Calculated properties

formula	space group	system	theory	remark	result
BiGaO2(CO3)	P21/c	-	r2SCAN+rVV10	-	density 6.86 g/cm³; energy above competing phases 5 meV/atom
MgHfVN3	C2/m	double counting: fixed, bands: pbesol, kelvin: 600	PBEsol+DMFT at 600 K with a fixed double counting, paramagnetic	-	paramagnet's gap by DMFT 0.0 eV; mass enhancement by DMFT 2.08; electronic heat capacity coefficient γ by DMFT, per formula unit 9.9 mJ/(mol K²); paramagnet's largest lasting local moment along one axis by DMFT 0.88 μB; largest instantaneous local moment along one axis by DMFT 1.91 μB
SrV3In5	Ibca	-	r²SCAN	-	formation energy -0.21 eV/atom
Mn2IrAl	F-43m	-	r²SCAN	-	density 9.87 g/cm³; energy above competing phases 18 meV/atom; cohesive energy 4.83 eV/atom; states at Fermi level 0.57 per eV per atom
BaNiTeO6	P312	-	r2SCAN+U	-	density 5.40 g/cm³; energy above competing phases 14 meV/atom
Ge3MoSe6	P2/c	-	r2SCAN+rVV10	-	volume 22.6 Å³/atom
Cr2InC	P63/mmc	-	r²SCAN	-	density 7.07 g/cm³; energy above competing phases -11 meV/atom; cohesive energy 4.26 eV/atom; states at Fermi level 0.34 per eV per atom
Y2BiNiO6	Fmmm	-	r2SCAN+U+rVV10	-	net magnetic moment 0.00 μB/atom
Cu2ZnNiO5	Cmmm	-	r2SCAN+U	-	formation energy -0.82 eV/atom
LiAlH4	Pnma	-	HSE06	-	computed least direct gap 4.86 eV
Ir4Ge3	P21/m	-	r²SCAN	-	net magnetic moment 0.00 μB/atom
Ru2O5	C2/m	-	r2SCAN+rVV10	-	largest atomic moment 1.19 μB; magnetisation 0.30 T; size of the spin polarisation at Fermi level 71 %; lead of parallel spins over the best other order 13.9 meV per magnetic atom
Au6AlP3	P-1	-	r2SCAN+rVV10	-	density 11.74 g/cm³; energy above competing phases 122 meV/atom; cohesive energy 3.80 eV/atom; states at Fermi level 0.19 per eV per atom
CoPd3S	R-3c	double counting: fixed, bands: pbesol, kelvin: 600	PBEsol+DMFT at 600 K with a fixed double counting, paramagnetic	-	paramagnet's gap by DMFT 0.0 eV; mass enhancement by DMFT 2.89; electronic heat capacity coefficient γ by DMFT, per formula unit 32.7 mJ/(mol K²); paramagnet's largest lasting local moment along one axis by DMFT 1.37 μB; largest instantaneous local moment along one axis by DMFT 1.75 μB
Ca4MgCdNiS7	R3m	-	r²SCAN	-	bulk modulus 71 GPa
Cu3Pt2AlIr6S16	I-42m	(001) surface	r²SCAN	may be polar	surface energy 0.90 J/m2